Relaxed structures from a DFT study of the reaction (O)2Zr(NEtMe)2* + H2O → (O)2Zr(NEtMe)(OH)* + HNEtMe (co-reactant's ligand exchange; following O-H* + Zr(NEtMe)4 → O-Zr(NEtMe)3* + HNEtMe and then O-H* + O-Zr(NEtMe)3* → (O)2Zr(NEtMe)2* + HNEtMe; the grafted Zr is bonded to four O of the surface) on hydroxylated monoclinic ZrO2(-111), with 4.5 bridging OH per nm²

They can include metastable forms and reference structures, such as a clean host or a free molecule. Learned potentials proposed many of the starting structures, and made any amorphous part.

A slab (C3H19NO79Zr37), relaxed in r2SCAN+rVV10 with the first 45 atoms held:
139
Lattice="11.9703 0 0 -4.9808 11.1149 0 0 0 27.5" pbc="T T F"
H 0.136 2.003 6.001
H 6.455 5.707 6.001
H 0.808 9.414 6
H 7.439 2.71 6.131
H 1.79 6.416 6.131
H -3.862 10.115 6.135
O -0.314 2.757 6.399
O 6.005 6.461 6.4
O 0.357 10.167 6.4
O 7.946 3.331 6.665
O 2.297 7.037 6.664
O -3.355 10.739 6.665
O 10.665 0.424 7.316
O 5.014 4.129 7.315
O -0.636 7.834 7.316
O 4.15 0.677 7.63
O 8.146 0.699 7.563
Zr 9.684 2.355 7.648
O -1.501 4.382 7.631
O 2.496 4.404 7.561
Zr 4.033 6.059 7.648
O -3.154 8.109 7.562
O 4.819 8.087 7.63
Zr -1.617 9.764 7.648
Zr 3.741 2.632 8.046
Zr -1.91 6.337 8.046
Zr 4.411 10.042 8.046
Zr 6.226 0.108 8.101
Zr 0.575 3.813 8.1
Zr 6.894 7.518 8.101
O 1.75 2.014 8.175
O 8.07 5.719 8.178
O 2.42 9.424 8.178
Zr 0.501 0.4 8.405
Zr 6.821 4.106 8.405
Zr 1.17 7.811 8.405
O 5.89 2.14 8.743
O 0.24 5.845 8.743
O 6.559 9.55 8.743
O -0.659 2.231 9.026
O 5.661 5.936 9.027
O 0.01 9.641 9.027
O 8.57 3.07 9.241
O 2.919 6.775 9.241
O -2.731 10.48 9.24
O 3.797 3.024 9.996
O -1.847 6.728 9.978
O 4.475 10.417 9.991
O 6.684 0.204 10.32
O 1.031 3.898 10.328
O 7.354 7.603 10.312
O 0.257 0.321 10.548
O 6.553 4.013 10.538
O 0.909 7.724 10.55
Zr 6.222 9.436 10.83
Zr 5.554 2.042 10.862
Zr -0.112 5.75 10.891
O 4.244 0.479 10.993
O -1.41 4.156 11.02
O 4.913 7.877 11.026
Zr 6.049 6.038 11.123
Zr -0.276 2.343 11.17
Zr 0.4 9.748 11.177
Zr 8.62 3.539 11.253
Zr 2.961 7.253 11.264
Zr -2.657 11.001 11.257
O 9.738 1.719 11.402
O 4.1 5.435 11.429
O -1.557 9.161 11.458
Zr 8.426 0.159 11.587
Zr 2.771 3.87 11.598
Zr -2.815 7.527 11.587
O 2.479 9.28 11.846
O 1.78 1.899 11.902
O 8.09 5.562 11.864
O 7.291 1.989 12.116
O 1.648 5.694 12.112
O -3.988 9.405 12.084
O 4.53 2.902 12.49
O -1.155 6.563 12.451
O 5.268 10.322 12.459
O 6.105 6.547 13.148
O -0.241 2.774 13.209
O 0.475 10.305 13.159
O 2.644 0.032 13.438
O 8.956 3.621 13.388
O 3.307 7.334 13.439
O 8.119 0.04 13.678
O 2.463 3.801 13.73
O -3.215 7.433 13.7
Zr 7.857 5.445 13.999
Zr 2.217 9.183 14.003
Zr 1.523 1.798 14.065
O 0.809 7.629 14.099
Zr -3.574 9.486 14.124
Zr 7.754 2.075 14.331
O 6.528 3.921 14.272
Zr 1.977 5.84 14.335
Zr 4.543 3.333 14.438
Zr 5.275 10.668 14.409
O 0.319 0.163 14.485
Zr -1.156 7.02 14.596
Zr 5.069 7.26 14.673
O 9.828 1.503 14.807
O 5.815 1.562 14.832
Zr -1.368 3.538 14.787
O 0.11 5.169 14.756
O 6.534 8.872 14.808
Zr -0.528 11.026 14.831
O -1.706 9.144 14.865
O -2.391 5.402 15.099
O 4.044 5.368 15.062
O 4.057 9.113 15.093
O 3.307 1.778 15.18
O 1.231 9.937 15.594
O 6.727 6.276 15.735
O 0.366 2.622 15.782
O 8.61 3.115 16.028
H 7.271 6.906 16.221
O 2.112 7.089 16.214
H 0.863 3.226 16.343
H 8.163 3.872 16.424
O -0.774 7.306 16.592
H 2.724 6.776 16.888
Zr 0.561 8.597 16.982
O -0.674 10.486 16.968
H -1.511 10.572 17.432
H 3.181 9.922 17.729
H 1.866 11.042 18.118
C 2.662 10.429 18.551
N 1.159 8.521 18.942
H 3.377 11.102 19.026
H -0.063 6.872 19.38
C 2.107 9.431 19.555
C 0.648 7.537 19.875
H 2.934 8.858 20.006
H 1.456 6.918 20.293
H 1.626 9.971 20.386
H 0.133 8.012 20.723
